Simulation summary

clean copper (111) surface, reaction [C4H9S]* + HfCp(OMe)3 → OMe* + [C4H9S]Hf(C5H5)(OMe)2 (HfCp(OMe)3 = (cyclopentadienyl)trimethoxohafnium) at a full inhibitor layer of butanethiol (bound by BuSH → C4H9S* + ½ H2; 6.1 per nm²), less one molecule per cell,, surface cell area 1.48 nm², p = 10 Pa by transition-state theory on rev-vdW-DF2//r2SCAN+rVV10 (remark: not checked against measurements; from a constrained structure, not a true saddle; with estimated vibrations) → Arrhenius activation energy of the reaction from the adsorbed state (250 °C) 3.46 eV, log10 of the rate constant of the reaction from the adsorbed state in s⁻¹ (250 °C) -22.8, log10 of the reaction probability per collision (250 °C) -35.8
clean TiN(100) surface, reaction [C4H9S]* + ZnEt2 → Et* + [C4H9S]ZnEt (ZnEt2 = diethylzinc) at a full inhibitor layer of butanethiol (bound by BuSH → C4H9S* + ½ H2; 5.6 per nm²), surface cell area 1.78 nm², p = 10 Pa by transition-state theory on rev-vdW-DF2//r2SCAN+rVV10 (remark: not checked against measurements; from a constrained structure, not a true saddle; its electronic state is in doubt; the products lie above the transition state; the reference layer relaxed to a lower form; the top may be a constrained point on the way into the layer; with estimated vibrations) → Arrhenius activation energy of the reaction from the adsorbed state (250 °C) 1.95 eV, log10 of the rate constant of the reaction from the adsorbed state in s⁻¹ (250 °C) -5.4
clean ruthenium (10-10) surface, reaction MoF6 → MoF5* + F*, surface cell area 0.92 nm², p = 10 Pa by transition-state theory on rev-vdW-DF2//r2SCAN+rVV10 (remark: this method missed its lab check on sticking probabilities; its electronic state is in doubt; r2SCAN+rVV10's magnetism here may be an artefact) → Arrhenius activation energy of the reaction from the adsorbed state (250 °C) 0.16 eV, log10 of the rate constant of the reaction from the adsorbed state in s⁻¹ (250 °C) 11.8, log10 of the reverse rate constant in s⁻¹ (250 °C) 6.3, log10 of the reaction probability per collision (250 °C) 0.0
α-cristobalite SiO₂(101) slab terminated with chlorine at 4.9 atoms/nm², reaction MoOCl4 → MoOCl4(Cl)* (in which the surface's Si-Cl bond parts, with what it took from the surface in brackets), surface cell area 1.63 nm², p = 10 Pa by transition-state theory on ωB97M-V//r2SCAN+rVV10 (remark: r2SCAN+rVV10 missed its lab check on sticking probabilities) → Arrhenius activation energy of the reaction from the adsorbed state (250 °C) 1.68 eV, log10 of the rate constant of the reaction from the adsorbed state in s⁻¹ (250 °C) -4.8, log10 of the reverse rate constant in s⁻¹ (250 °C) 3.8, log10 of the forward rate per site in s⁻¹, ignoring the reverse reaction (250 °C) -13.3
wurtzite-type CoO(0001) surface with a bridging OH coverage of 5.7 nm⁻² (model of the native oxide of Co), reaction [C6H6N]* + MoO2Cl2 → Cl* + [C6H6N]MoO2Cl at a full inhibitor layer of aniline (bound by aniline + OH* → C6H6N* + H2O; 3.6 per nm²), less one molecule per cell,, surface cell area 1.40 nm², p = 10 Pa by transition-state theory on HSE06-D3(BJ)//r2SCAN+rVV10 (remark: not checked against measurements; an unconfirmed saddle; with estimated vibrations) → Arrhenius activation energy of the reaction from the adsorbed state (400 °C) 0.65 eV, log10 of the rate constant of the reaction from the adsorbed state in s⁻¹ (400 °C) 8.3, log10 of the reverse rate constant in s⁻¹ (400 °C) 10.3, log10 of the reaction probability per collision (400 °C) 0.0
non-crystalline HfO₂ with 6.7 surface OH groups per square nanometer, reaction O-H* + Si(nPr)Cl3 → O-Si(nPr)Cl2* + HCl (Si(nPr)Cl3 = trichloro(propyl)silane), surface cell area 1.19 nm², p = 10 Pa by transition-state theory on ωB97M-V//r2SCAN+rVV10 (remark: r2SCAN+rVV10 missed its lab check on sticking probabilities; a higher saddle may lie on the way; includes a rearrangement of the surface; one patch of a glass that a learned potential made; other bonds change too; the saddle may be that of another motion) → Arrhenius activation energy of the reaction from the adsorbed state (250 °C) 0.38 eV, log10 of the rate constant of the reaction from the adsorbed state in s⁻¹ (250 °C) 9.6
Si₀.₅Ge₀.₅(100) surface in which each Si–Ge dimer has OH on Si and H on Ge, with the OH alternating between the two sides of the row, reaction O-H* + MoO2Cl2 → O-MoO2Cl* + HCl at a full inhibitor layer of (dimethylamino)trimethylsilane (bound by SiMe3(NMe2) + H* → SiC3H9* + C2H7N; 3.3 per nm²), less one molecule per cell,, surface cell area 1.22 nm², p = 10 Pa by transition-state theory on rev-vdW-DF2//r2SCAN+rVV10 (remark: not checked against measurements; one random arrangement of the alloy; with estimated vibrations) → Arrhenius activation energy of the reaction from the adsorbed state (400 °C) 0.64 eV, log10 of the rate constant of the reaction from the adsorbed state in s⁻¹ (400 °C) 8.4, log10 of the reverse rate constant in s⁻¹ (400 °C) 10.9, log10 of the reaction probability per collision (400 °C) -4.7
clean (111) face of CoSi₂ exposing a Si-Co-Si triple layer, reaction HfCl4 → HfCl3* + Cl* at a full inhibitor layer of aniline (bound by aniline → C6H6N* + H*; 3.6 per nm²), less one molecule per cell,, surface cell area 1.10 nm², p = 10 Pa by transition-state theory on r2SCAN+rVV10 (remark: not checked against measurements; an unconfirmed saddle; with estimated vibrations) → Arrhenius activation energy of the reaction from the adsorbed state (250 °C) 0.29 eV, log10 of the prefactor of the reaction from the adsorbed state in s⁻¹ (250 °C) 13.1, log10 of the rate constant of the reaction from the adsorbed state in s⁻¹ (250 °C) 10.3, log10 of the reverse rate constant in s⁻¹ (250 °C) 9.4, log10 of the forward rate per site in s⁻¹, ignoring the reverse reaction (250 °C) 4.1
amorphous TiO₂ at 4.1 OH·nm⁻² bearing the O-Mo(PhEt)(PhEt·H)* species left when Mo(PhEt)2 reacts with O-H* and the H goes onto one ethylbenzene ring, reaction Mo(PhEt)(PhEt·H)* + H2 → MoH(PhEt)* + PhEt·H2, surface cell area 1.46 nm², p = 10 Pa by transition-state theory on optB88-vdW//r2SCAN+rVV10 (remark: not checked against measurements; a lower path may exist; one patch of a glass that a learned potential made; other bonds change too; the precursor's own reaction is doubtful) → Arrhenius activation energy of the reaction from the adsorbed state (250 °C) 0.88 eV, log10 of the rate constant of the reaction from the adsorbed state in s⁻¹ (250 °C) 2.2, log10 of the reverse rate constant in s⁻¹ (250 °C) 12.9, log10 of the reaction probability per collision (250 °C) -11.2
Si(100)-(2×1), with one NH2 and one H on each dimer, and every NH2 on the same side of the row, reaction Si-H* + MoCl5 → Si-Cl* + MoHCl4 at a full inhibitor layer of butanethiol (bound by BuSH + NH2* → C4H9S* + NH3; 3.4 per nm²), less one molecule per cell,, 1.18 nm² cell, gas at 10 Pa by transition-state theory on HSE06-D3(BJ)//r2SCAN+rVV10 (remark: not checked against measurements; an electron may have moved between the precursor and the surface; its electronic state is in doubt; with estimated vibrations) → Arrhenius activation energy of the reaction from the adsorbed state (400 °C) 0.84 eV, log10 of the rate constant of the reaction from the adsorbed state in s⁻¹ (400 °C) 7.1, log10 of the reverse rate constant in s⁻¹ (400 °C) 8.0, log10 of the reaction probability per collision (400 °C) -2.1
clean tungsten (110) surface, reaction [C7H17NO2Si]H* + Hf(NMe2)4 → [C7H17NO2Si]Hf(NMe2)3* + HNMe2 (Hf(NMe2)4 = tetrakis(dimethylamido)hafnium) at a full inhibitor layer of (3-aminopropyl)triethoxysilane (bound by APTES → SiC7H18NO2* + C2H5O*; 1.3 per nm²), surface cell area 1.48 nm², p = 10 Pa by transition-state theory on optB88-vdW//r2SCAN+rVV10 (remark: not checked against measurements; its electronic state is in doubt; the reference layer relaxed to a lower form; with estimated vibrations) → Arrhenius activation energy of the reaction from the adsorbed state (250 °C) 0.65 eV, log10 of the rate constant of the reaction from the adsorbed state in s⁻¹ (250 °C) 2.3
H-passivated 4H-SiC(0001) with one H atom per top-layer Si, reaction Si-H* + RuO4 → Si-(RuO4·H)*, surface cell area 0.98 nm², p = 10 Pa by transition-state theory on rev-vdW-DF2//r2SCAN+rVV10 (remark: this method missed its lab check on sticking probabilities; on the hexagonally stacked one of this polytype's two terraces; with estimated vibrations) → Arrhenius activation energy of the reaction from the adsorbed state (250 °C) 0.40 eV, log10 of the rate constant of the reaction from the adsorbed state in s⁻¹ (250 °C) 8.2, log10 of the reverse rate constant in s⁻¹ (250 °C) -11.7, log10 of the reaction probability per collision (250 °C) -5.4
AlN(0001) fully covered by NH₂ and NH₃ in a 3:1 ratio, one per top Al site, reaction Mo(PhEt)2 → Mo(PhEt)* + PhEt (Mo(PhEt)2 = bis(ethylbenzene)molybdenum), surface cell area 1.00 nm², p = 10 Pa by transition-state theory on r2SCAN+rVV10 (remark: this method missed its lab check on sticking probabilities; a higher saddle may lie on the way; a lower path may exist; an unconfirmed saddle; from a constrained structure, not a true saddle; the polar slab has an unscreened field) → Arrhenius activation energy of the reaction from the adsorbed state (250 °C) 2.00 eV, log10 of the prefactor of the reaction from the adsorbed state in s⁻¹ (250 °C) 14.2, log10 of the rate constant of the reaction from the adsorbed state in s⁻¹ (250 °C) -5.0
bare NiSi(010) surface, indexed in Pnma with b as the shortest axis, reaction MoCl5 → MoCl4* + Cl* at a full inhibitor layer of butanethiol (bound by BuSH → C4H9S* + H*; 4.4 per nm²), less one molecule per cell,, surface cell area 1.13 nm², p = 10 Pa by transition-state theory on r2SCAN+rVV10 (remark: not checked against measurements; an unconfirmed saddle; the reference layer relaxed to a lower form; the slab has a lower form; with estimated vibrations) → Arrhenius activation energy of the reaction from the adsorbed state (400 °C) 0.21 eV, log10 of the prefactor of the reaction from the adsorbed state in s⁻¹ (400 °C) 13.2, log10 of the rate constant of the reaction from the adsorbed state in s⁻¹ (400 °C) 11.6, log10 of the reverse rate constant in s⁻¹ (400 °C) 12.5, log10 of the forward rate per site in s⁻¹, ignoring the reverse reaction (400 °C) 4.1
clean cobalt (0001) surface, reaction RuCp2 → C10H9Ru* + H* (by C-H scission; RuCp2 = bis(cyclopentadienyl)ruthenium), surface cell area 0.84 nm², p = 10 Pa by transition-state theory on optB88-vdW//r2SCAN+rVV10 (remark: r2SCAN+rVV10 missed its lab check on sticking probabilities; a higher saddle may lie on the way; crowded by its periodic images; the adsorbed molecule has a nearly broken bond; with estimated vibrations) → Arrhenius activation energy of the reaction from the adsorbed state (250 °C) 0.67 eV, log10 of the rate constant of the reaction from the adsorbed state in s⁻¹ (250 °C) 5.2
hydroxylated monoclinic ZrO2(-111), with 4.5 bridging OH per nm², carrying the product of O-H* + RuCpEt(CO)2 → O-RuEt(CO)2* + CpH, reaction RuEt(CO)2* + H2 → RuH(CO)2* + C2H6, surface cell area 1.33 nm², p = 10 Pa by transition-state theory on HSE06-D3(BJ)//r2SCAN+rVV10 (remark: not checked against measurements; a higher saddle may lie on the way; the reference surface relaxed to a lower form) → Arrhenius activation energy of the reaction from the adsorbed state (250 °C) 0.54 eV, log10 of the rate constant of the reaction from the adsorbed state in s⁻¹ (250 °C) 4.5, log10 of the reverse rate constant in s⁻¹ (250 °C) -1.3, log10 of the reaction probability per collision (250 °C) -8.0
non-crystalline Al₂O₃ with 7.2 surface OH groups per square nanometer, reaction [C6H5FN]* + MoCl5 → Cl* + [C6H5FN]MoCl4 at a full inhibitor layer of FC6H4NH2 (bound by FC6H4NH2 + OH* → C6H5NF* + H2O; 3.6 per nm²), surface cell area 1.11 nm², p = 10 Pa by transition-state theory on rev-vdW-DF2//r2SCAN+rVV10 (remark: not checked against measurements; from a constrained structure, not a true saddle; one patch of a glass that a learned potential made; the adsorbed precursor is ionized, so this holds only at about one per cell; the constraint may raise the top; the slab has a lower form; with estimated vibrations) → Arrhenius activation energy of the reaction from the adsorbed state (400 °C) 1.43 eV, log10 of the rate constant of the reaction from the adsorbed state in s⁻¹ (400 °C) -0.4
native oxide of molybdenum, modeled as amorphous MoO₃ with 4.1 OH per nm², reaction C2H3O2* + H2 → AcOH + H* at a full inhibitor layer of acetic acid (bound by AcOH + OH* → C2H3O2* + H2O; 4.1 per nm²), surface cell area 1.46 nm², p = 10 Pa by transition-state theory on ωB97M-V//r2SCAN+rVV10 (remark: r2SCAN+rVV10 missed its lab check on layers' densities and losses; an upper limit; from a constrained structure, not a true saddle; one patch of a glass that a learned potential made; the reference surface relaxed to a lower form; with estimated vibrations) → Arrhenius activation energy of the reaction from the adsorbed state (250 °C) 1.41 eV, log10 of the rate constant of the reaction from the adsorbed state in s⁻¹ (250 °C) -2.0, log10 of the reaction probability per collision (250 °C) -14.8
amorphous Si3N4 with 4.3 NH2 and 4.3 NH per nm², reaction [C8H18O3P]* + Ru(tmm)(CO)3 → [C8H18O3P]Ru(tmm)(CO)2* + CO (Ru(tmm)(CO)3 = tricarbonyl(trimethylenemethane)ruthenium) at a full inhibitor layer of octylphosphonic acid (bound by OctPO3H2 + NH2* → PC8H18O3* + NH3; 4.3 per nm²), less one molecule per cell,, 1.16 nm² cell, gas at 10 Pa by transition-state theory on optB88-vdW//r2SCAN+rVV10 (remark: not checked against measurements; a lower path may exist; a structure isn't fully relaxed; energies may be too low, as the slab itself rearranged; from a constrained structure, not a true saddle; its edge-sharing tetrahedra may be unusually reactive; one patch of a glass that a learned potential made; the reference layer relaxed to a lower form; the slab has a lower form; with estimated vibrations) → Arrhenius activation energy of the reaction from the adsorbed state (250 °C) 5.23 eV, log10 of the rate constant of the reaction from the adsorbed state in s⁻¹ (250 °C) -36.9, log10 of the reaction probability per collision (250 °C) -46.5
amorphous WO₃, OH coverage 4.1 nm⁻² (native WOx model), reaction Mo(cht)(CO)3 → Mo(cht)(CO)2* + CO (Mo(cht)(CO)3 = tricarbonyl(cycloheptatriene)molybdenum), surface cell area 1.46 nm², p = 10 Pa by transition-state theory on HSE06-D3(BJ)//r2SCAN+rVV10 (remark: r2SCAN+rVV10 missed its lab check on sticking probabilities; a structure isn't fully relaxed; one patch of a glass that a learned potential made; the path was followed in a higher electronic state) → Arrhenius activation energy of the reaction from the adsorbed state (250 °C) 1.64 eV, log10 of the rate constant of the reaction from the adsorbed state in s⁻¹ (250 °C) -2.2, log10 of the reverse rate constant in s⁻¹ (250 °C) 7.9, log10 of the reaction probability per collision (250 °C) -13.4
GaN(0001) fully covered by OH and H₂O in a 3:1 ratio, one per top Ga site, reaction O-H* + HfCl4 → O-HfCl3* + HCl, surface cell area 1.05 nm², p = 10 Pa by transition-state theory on r2SCAN+rVV10 (remark: this method missed its lab check on sticking probabilities; a lower path may exist; includes a surface proton's move; other bonds change too; the polar slab has an unscreened field; the slab has a lower form) → Arrhenius activation energy of the reaction from the adsorbed state (250 °C) 0.26 eV, log10 of the prefactor of the reaction from the adsorbed state in s⁻¹ (250 °C) 12.4, log10 of the rate constant of the reaction from the adsorbed state in s⁻¹ (250 °C) 9.9
bare Mo(110), reaction MoF6 → MoF4* + F* + F* at a full inhibitor layer of aniline (bound by aniline → C6H6N* + ½ H2; 2.6 per nm²), 1.54 nm² cell, gas at 10 Pa by transition-state theory on rev-vdW-DF2//r2SCAN+rVV10 (remark: not checked against measurements; each molecule is taken to wait as the bound ion; the adsorbed precursor is ionized, so this holds only at about one per cell; the inhibitors move aside, over an unknown barrier; with estimated vibrations) → Arrhenius activation energy of the reaction from the adsorbed state (400 °C) 1.35 eV, log10 of the rate constant of the reaction from the adsorbed state in s⁻¹ (400 °C) 2.2, log10 of the forward rate per site in s⁻¹, ignoring the reverse reaction (400 °C) 2.1